DFT results

According to ωB97M-V/SMD//B3LYP-D4, the second transition state in the aqueous cleavage of the Si-N bond of Si(OSiH3)(NH2)2-NHSiH3 (a cluster model of silicon oxynitride) by OH⁻ (3 further explicit waters, etchant at 1 mol/L, associative path; at this point: H transfer) has a Wiberg bond index of the Si–N bond to the leaving group of 0.46, an IAO partial charge of the central Si of 1.73 e and an intrinsic atomic orbital (IAO) charge of the departing nitrogen of -1.03 e.
According to ωB97M-V/SMD//B3LYP-D4, the third transition state in the aqueous cleavage of the Si-N bond of Si(NHSiH3)2(OH)-NHSiH3 (a cluster model of silicon nitride) by HF2⁻ (3 further explicit waters, etchant at 1 mol/L, associative path; at this point: Si-N breaks) has a Wiberg bond index of the Si–N bond to the leaving group of 0.17, an IAO partial charge of the central Si of 1.84 e and an intrinsic atomic orbital (IAO) charge of the departing nitrogen of -0.99 e.
At the ωB97M-V/SMD//B3LYP-D4 level, the second transition state in the aqueous cleavage of the Si-N bond of SiF3-NHSiH3 (a cluster model of silicon nitride) by H2SO4 (3 further explicit waters, etchant at 1 mol/L, its parts already together, associative path; at this point: H transfer) shows a Wiberg bond index of the Si–N bond to the leaving group of 0.65, an IAO partial charge of the central Si of 2.00 e and an intrinsic atomic orbital (IAO) charge of the departing nitrogen of -1.10 e.
At the ωB97M-V/SMD//B3LYP-D4 level, the first intermediate of Si-N bond cleavage by H3PO4 in the silicon nitride cluster model Si(NHSiH3)2(OH)-NHSiH3 in water (3 further explicit waters, etchant at 1 mol/L, associative path; at this point: adduct) shows a Wiberg bond index of the Si–N bond to the leaving group of 0.71, an IAO partial charge of the central Si of 1.75 e and an intrinsic atomic orbital (IAO) charge of the departing nitrogen of -1.16 e.
According to ωB97M-V/SMD//B3LYP-D4, the second TS on the Si-N cleavage pathway for the reaction between OH⁻ and the silicon nitride model cluster SiH(OH)2-NHSiH3 (solvent: water) (3 further explicit waters, etchant at 1 mol/L, associative path; at this point: H transfer) has a Wiberg bond index of the Si–N bond to the leaving group of 0.48, an IAO partial charge of the central Si of 1.58 e and an intrinsic atomic orbital (IAO) charge of the departing nitrogen of -1.05 e.
At the ωB97M-V/SMD//B3LYP-D4 level, the second intermediate that forms as water, with the help of H2SO4, splits the Si–N bond of the silicon nitride model cluster Si(NHSiH3)3-NH2 in aqueous solution (3 further explicit waters, etchant at 1 mol/L, its parts already together, associative path; at this point: adduct) shows a Wiberg bond index of the Si–N bond to the leaving group of 0.44, an IAO partial charge of the central Si of 1.72 e, an intrinsic atomic orbital (IAO) charge of the departing nitrogen of -0.76 e and a Wiberg bond order (WBO) of the new silicon–oxygen bond of 0.43.
At the ωB97M-V/SMD//B3LYP-D4 level, the fourth transition state in the aqueous cleavage of the Si-N bond of Si(NH2)F2-NH2 (a cluster model of silicon nitride) by water (3 further explicit waters, in pure water, associative path; at this point: Si-N breaks) shows a Wiberg bond index of the Si–N bond to the leaving group of 0.04, an IAO partial charge of the central Si of 2.01 e and an intrinsic atomic orbital (IAO) charge of the departing nitrogen of -0.87 e.
At the ωB97M-V/SMD//B3LYP-D4 level, the first transition state in the aqueous cleavage of the Si-N bond of Si(OH)3-NHSiH3 (a cluster model of silicon nitride) by H3PO4 with H3O⁺ (3 further explicit waters, etchant at 1 mol/L, its parts already together, associative path; at this point: Si-O forms) shows a Wiberg bond index of the Si–N bond to the leaving group of 0.54, an IAO partial charge of the central Si of 1.90 e, an intrinsic atomic orbital (IAO) charge of the departing nitrogen of -0.94 e and a Si-O Wiberg bond order (forming bond) of 0.09.
According to ωB97M-V/SMD//B3LYP-D4, TS2 for cleavage of the Si–N bond of Si(NH2)2F–NHSiH3 (silicon nitride cluster model) by aqueous H3PO4 (2 further explicit waters, etchant at 1 mol/L, associative path; at this point: 2 H transfers) has a Wiberg bond index of the Si–N bond to the leaving group of 0.81, an IAO partial charge of the central Si of 1.83 e and an intrinsic atomic orbital (IAO) charge of the departing nitrogen of -1.18 e.
According to ωB97M-V/SMD//B3LYP-D4, the third intermediate in the aqueous cleavage of the Si-N bond of Si(NH2)2(OH)-NHSiH3 (a cluster model of silicon nitride) by acetic acid (3 further explicit waters, etchant at 1 mol/L, associative path; at this point: adduct) has a Wiberg bond index of the Si–N bond to the leaving group of 0.77, an IAO partial charge of the central Si of 1.79 e and an intrinsic atomic orbital (IAO) charge of the departing nitrogen of -1.19 e.
At the ωB97M-V/SMD//B3LYP-D4 level, the first transition state (TS1) for breaking the Si-N bond of the Si3N4 model cluster Si(NHSiH3)2(OH)-NHSiH3 with H2SO4 in water (3 further explicit waters, etchant at 1 mol/L, its parts already together, associative path; at this point: Si-O forms) shows a Wiberg bond index of the Si–N bond to the leaving group of 0.80, an IAO partial charge of the central Si of 1.76 e, an intrinsic atomic orbital (IAO) charge of the departing nitrogen of -1.18 e and a Si-O Wiberg bond order (forming bond) of 0.20.
At the ωB97M-V/SMD//B3LYP-D4 level, the fourth intermediate in the aqueous cleavage of the Si-N bond of Si(NH2)2F-NHSiH3 (a cluster model of silicon nitride) by H2F3⁻ (3 further explicit waters, etchant at 1 mol/L, associative path; at this point: adduct) shows a Wiberg bond index of the Si–N bond to the leaving group of 0.66, an IAO partial charge of the central Si of 1.83 e, an intrinsic atomic orbital (IAO) charge of the departing nitrogen of -1.19 e and a Wiberg bond order (WBO) of the new silicon–oxygen bond of 0.62.
According to ωB97M-V/SMD//B3LYP-D4, the second reaction intermediate for cleavage of the Si–N bond in Si(NH2)2(OH)-NHSiH3 (silicon nitride cluster model) by H2F3⁻ in aqueous solution (3 further explicit waters, etchant at 1 mol/L, associative path; at this point: adduct) has a Wiberg bond index of the Si–N bond to the leaving group of 0.81, an IAO partial charge of the central Si of 1.84 e, an intrinsic atomic orbital (IAO) charge of the departing nitrogen of -1.18 e and a Wiberg bond order (WBO) of the new silicon–fluorine bond of 0.49.
At the ωB97M-V/SMD//B3LYP-D4 level, the first transition state in the aqueous cleavage of the Si-N bond of Si(OH)3-NHSiH3 (a cluster model of silicon nitride) by F⁻ with NH4⁺ (3 further explicit waters, etchant at 1 mol/L, its parts already together, associative path; at this point: Si-F forms) shows a Wiberg bond index of the Si–N bond to the leaving group of 0.72, an IAO partial charge of the central Si of 1.85 e, an intrinsic atomic orbital (IAO) charge of the departing nitrogen of -1.18 e and a Si-F Wiberg bond order (forming bond) of 0.21.
According to ωB97M-V/SMD//B3LYP-D4, the third transition state in the aqueous cleavage of the Si-N bond of Si(NH2)3-N(SiH3)2 (a cluster model of silicon nitride) by H3PO4 with H3O⁺ (3 further explicit waters, etchant at 1 mol/L, its parts already together, associative path; at this point: Si-O forms) has a Wiberg bond index of the Si–N bond to the leaving group of 0.78, an IAO partial charge of the central Si of 1.75 e, an intrinsic atomic orbital (IAO) charge of the departing nitrogen of -1.33 e and a Si-O Wiberg bond order (forming bond) of 0.05.
According to ωB97M-V/SMD//B3LYP-D4, TS3 (Si–N hydrolysis assisted by H3PO4, Si nitride model cluster Si(OH)3-NH2, aqueous phase) (3 further explicit waters, etchant at 1 mol/L, associative path; at this point: Si-N breaks) has a Wiberg bond index of the Si–N bond to the leaving group of 0.20, an IAO partial charge of the central Si of 1.90 e and an intrinsic atomic orbital (IAO) charge of the departing nitrogen of -0.82 e.
According to ωB97M-V/SMD//B3LYP-D4, the fourth intermediate in the aqueous cleavage of the Si-N bond of SiF3-N(SiH3)2 (a cluster model of silicon nitride) by water (helped by F⁻) (3 further explicit waters, etchant at 1 mol/L, associative path; at this point: adduct) has a Wiberg bond index of the Si–N bond to the leaving group of 0.71, an IAO partial charge of the central Si of 1.96 e, an intrinsic atomic orbital (IAO) charge of the departing nitrogen of -1.33 e and a Wiberg bond order (WBO) of the new silicon–oxygen bond of 0.65.
At the ωB97M-V/SMD//B3LYP-D4 level, the fourth transition state in the aqueous cleavage of the Si-N bond of Si(OH)2F-NHSiH3 (a cluster model of silicon nitride) by water (3 further explicit waters, in pure water, associative path; at this point: Si-N breaks) shows a Wiberg bond index of the Si–N bond to the leaving group of 0.21, an IAO partial charge of the central Si of 1.93 e and an intrinsic atomic orbital (IAO) charge of the departing nitrogen of -0.97 e.
At the ωB97M-V/SMD//B3LYP-D4 level, the first transition state of the Si-N bond-breaking wet-etch reaction of Si(NH2)3-NHSiF3 (SiN_x cluster model) with aqueous HF2⁻ (3 further explicit waters, etchant at 1 mol/L, associative path; at this point: Si-F forms) shows a Wiberg bond index of the Si–N bond to the leaving group of 0.73, an IAO partial charge of the central Si of 1.78 e, an intrinsic atomic orbital (IAO) charge of the departing nitrogen of -1.22 e and a Si-F Wiberg bond order (forming bond) of 0.13.
At the ωB97M-V/SMD//B3LYP-D4 level, the third intermediate in the aqueous cleavage of the Si-N bond of Si(NH2)(OH)2-NHSiH3 (a cluster model of silicon nitride) by water (helped by H3PO4) (3 further explicit waters, etchant at 1 mol/L, associative path; at this point: adduct) shows a Wiberg bond index of the Si–N bond to the leaving group of 0.42, an IAO partial charge of the central Si of 1.84 e and an intrinsic atomic orbital (IAO) charge of the departing nitrogen of -0.93 e.
At the ωB97M-V/SMD//B3LYP-D4 level, the first intermediate in the aqueous cleavage of the Si-N bond of SiF3-NHSiH3 (a cluster model of silicon nitride) by water (3 further explicit waters, in pure water, associative path; at this point: adduct) shows a Wiberg bond index of the Si–N bond to the leaving group of 0.79, an IAO partial charge of the central Si of 1.98 e, an intrinsic atomic orbital (IAO) charge of the departing nitrogen of -1.20 e and a Wiberg bond order (WBO) of the new silicon–oxygen bond of 0.56.
According to ωB97M-V/SMD//B3LYP-D4, the third intermediate in the aqueous cleavage of the Si-N bond of Si(NH2)(OH)2-NHSiH3 (a cluster model of silicon nitride) by acid hydrolysis with H3O⁺ (3 further explicit waters, etchant at 1 mol/L, associative path; at this point: adduct) has a Wiberg bond index of the Si–N bond to the leaving group of 0.42, an IAO partial charge of the central Si of 1.84 e and an intrinsic atomic orbital (IAO) charge of the departing nitrogen of -0.93 e.
At the ωB97M-V/SMD//B3LYP-D4 level, the third transition state in the aqueous cleavage of the Si-N bond of Si(NHSiH3)2(NH2)-NHSiH3 (a cluster model of silicon nitride) by OH⁻ (3 further explicit waters, etchant at 1 mol/L, associative path; at this point: Si-N breaks) shows a Wiberg bond index of the Si–N bond to the leaving group of 0.22, an IAO partial charge of the central Si of 1.74 e and an intrinsic atomic orbital (IAO) charge of the departing nitrogen of -0.99 e.
At the ωB97M-V/SMD//B3LYP-D4 level, the second transition state in the aqueous cleavage of the Si-N bond of Si(OSiH3)2(OH)-NHSiH3 (a cluster model of silicon oxynitride) by F⁻ (3 further explicit waters, etchant at 1 mol/L, associative path; at this point: H transfer) shows a Wiberg bond index of the Si–N bond to the leaving group of 0.50, an IAO partial charge of the central Si of 1.86 e and an intrinsic atomic orbital (IAO) charge of the departing nitrogen of -1.05 e.